Calculated properties

Crystal; Symmetry; System; Method; Remark; Result
orthorhombic CuRu4Ta3; Pmmm; neutral Ru-site vacancy (V_Ru) (next to 6 Ru and 8 Ta), 32 atoms/cell; r2SCAN meta-GGA; -; D(E) averaged from about 0.4 eV below to about 0.4 eV above EF 0.380 states/eV per atom
trigonal Rh2LaP2; P3_221; -; BEEF-vdW; -; D(E) averaged from about 0.4 eV below to about 0.4 eV above EF 0.599 states/eV per atom
LaAu9Zn3; P-1; neutral La-on-Au antisite (12-fold site), 26-atom cell; DFT (PBEsol); -; D(E) averaged from about 0.4 eV below to about 0.4 eV above EF 0.367 states/eV per atom
tetragonal Al5Mn2Y; I4/mmm; -; r2SCAN meta-GGA; -; "D(E) averaged from about 0.4 eV below to about 0.4 eV above EF 0.406 states/eV per atom; spin polarisation near the Fermi level -27.72 %; maximum local spin moment 3.367 Bohr magnetons"
trigonal OsZrAs; P31m; neutral C interstitial (C_i), 27 atoms/cell; BLYP; -; D(E) averaged from about 0.4 eV below to about 0.4 eV above EF 0.399 states/eV per atom
orthorhombic GaIr16Nb4Y8Si11; Imm2; -; r²SCAN-L; -; D(E) averaged from about 0.4 eV below to about 0.4 eV above EF 0.571 states/eV per atom
orthorhombic PbSnIr2; Amm2; -; vdW-DF-C09; -; D(E) averaged from about 0.4 eV below to about 0.4 eV above EF 0.486 states/eV per atom
cubic PdNb3; Pm-3n; neutral Nb-site vacancy (V_Nb), 32 atoms/cell; DFT (PBEsol); -; D(E) averaged from about 0.4 eV below to about 0.4 eV above EF 1.046 states/eV per atom
Hf8C5N3; R-3m; neutral Hf vacancy (next to 4 C and 2 N), 32-atom cell; DFT (PBEsol); -; D(E) averaged from about 0.4 eV below to about 0.4 eV above EF 0.176 states/eV per atom
trigonal MoWNb2Se8; P3m1; neutral Se-site vacancy (V_Se) (site 4 of 8), 36 atoms/cell; GFN1-xTB (tight binding); doubtful: it relaxed to a cell whose proportions differ from the given one's by over 8%; D(E) averaged from about 0.4 eV below to about 0.4 eV above EF 0.589 states/eV per atom
trigonal WTiP2; P-3m1; neutral Ti-on-W antisite (Ti_W), 36 atoms/cell; r2SCAN meta-GGA; -; D(E) averaged from about 0.4 eV below to about 0.4 eV above EF 0.477 states/eV per atom
WNbS3Se; -; Se-site Sb (Sb_Se) in a sheet, sublattice concentration 1/6; r2SCAN meta-GGA; -; D(E) averaged from about 0.4 eV below to about 0.4 eV above EF 0.409 states/eV per atom
orthorhombic HgIn4Se3; Pmn2_1; -; HISS; -; D(E) averaged from about 0.4 eV below to about 0.4 eV above EF 0.027 states/eV per atom
orthorhombic Si2CGe; Pmc2_1; neutral C-site vacancy (V_C) (site 2 of 2), 32 atoms/cell; DFT-LDA; -; D(E) averaged from about 0.4 eV below to about 0.4 eV above EF 0.167 states/eV per atom
CrAu12In3; P4/mmm; neutral O interstitial, 32-atom cell; r²SCAN+rVV10; -; "D(E) averaged from about 0.4 eV below to about 0.4 eV above EF 0.329 states/eV per atom; spin polarisation near the Fermi level -0.26 %; total magnetic moment per cell 8.627 Bohr magnetons; maximum local spin moment 3.959 Bohr magnetons"
ZnAl; P4/nmm; -; AM05; doubtful; D(E) averaged from about 0.4 eV below to about 0.4 eV above EF 0.341 states/eV per atom
LaPtCu4; F-43m; Zn substituting for Pt, 1 in 4; HSE06 hybrid DFT; -; D(E) averaged from about 0.4 eV below to about 0.4 eV above EF 0.383 states/eV per atom
ZrSeTe; Cm; -; r²SCAN+D3(BJ); -; D(E) averaged from about 0.4 eV below to about 0.4 eV above EF 0.177 states/eV per atom
Co5B2P; Fmmm; -; MVS; -; "D(E) averaged from about 0.4 eV below to about 0.4 eV above EF 0.838 states/eV per atom; spin polarisation near the Fermi level -61.18 %; maximum local spin moment 1.315 Bohr magnetons"
tetragonal La4SbTe7; P-4m2; Te-site I (I_Te) (site 2 of 5), sublattice concentration 1/14; WC; -; D(E) averaged from about 0.4 eV below to about 0.4 eV above EF 0.213 states/eV per atom
BaLa3Sr4Zn2; Amm2; -; vdW-DF-cx; -; D(E) averaged from about 0.4 eV below to about 0.4 eV above EF 1.179 states/eV per atom
tetragonal AlNb2Zr; P4/mmm; -; r2SCAN meta-GGA; -; D(E) averaged from about 0.4 eV below to about 0.4 eV above EF 0.897 states/eV per atom
trigonal VTiZr3Ge3; P-31m; Ge-site As (As_Ge), sublattice concentration 1/12; HSE06 hybrid DFT; -; D(E) averaged from about 0.4 eV below to about 0.4 eV above EF 0.377 states/eV per atom
tetragonal RuTaHf2; P4/mmm; Hf-site Zr (Zr_Hf), sublattice concentration 1/16; HSE12s; -; D(E) averaged from about 0.4 eV below to about 0.4 eV above EF 0.678 states/eV per atom
cubic InPd7; Fm-3m; -; r2SCAN meta-GGA; -; D(E) averaged from about 0.4 eV below to about 0.4 eV above EF 1.142 states/eV per atom
triclinic Pt2GeSi2; P-1; -; DFT (PBEsol); -; D(E) averaged from about 0.4 eV below to about 0.4 eV above EF 0.307 states/eV per atom
δ′-dititanium nitride; I4_1/amd; Ti-site Na (Na_Ti), sublattice concentration 1/20; r2SCAN meta-GGA; -; D(E) averaged from about 0.4 eV below to about 0.4 eV above EF 0.507 states/eV per atom
trigonal Ir2Ba4O9; P-3m1; O-site Cl (Cl_O) (5-fold site), sublattice concentration 1/18; DFT (PBEsol); -; "D(E) averaged from about 0.4 eV below to about 0.4 eV above EF 0.481 states/eV per atom; spin polarisation near the Fermi level -14.40 %; total magnetic moment per cell 6.345 Bohr magnetons; maximum local spin moment 0.789 Bohr magnetons"
monoclinic NbTiHfSi6; Cm; neutral Si-site vacancy (V_Si) (next to 4 Hf, 1 Nb and 4 Si), 36 atoms/cell; DFT-LDA; -; D(E) averaged from about 0.4 eV below to about 0.4 eV above EF 0.650 states/eV per atom
monoclinic AlAg6Mg5; C2/m; neutral Mg-on-Ag antisite (Mg_Ag) (next to 6 Ag, 2 Al and 6 Mg), 24 atoms/cell; r²SCAN+D3(BJ)-ATM; -; D(E) averaged from about 0.4 eV below to about 0.4 eV above EF 0.258 states/eV per atom
tetragonal SnGa3Cu4Sr2; P-4m2; -; r2SCAN meta-GGA; -; D(E) averaged from about 0.4 eV below to about 0.4 eV above EF 0.419 states/eV per atom
HfTiZr4Ga4; P4/m; -; DFT (PBEsol); -; "D(E) averaged from about 0.4 eV below to about 0.4 eV above EF 1.025 states/eV per atom; spin polarisation near the Fermi level -0.80 %; GH 76.62 GPa; Young's modulus (Voigt–Reuss–Hill average) 190.7 GPa; maximum phonon frequency at Γ (simulation cell) 268.5 1/cm; maximum local spin moment 0.658 Bohr magnetons"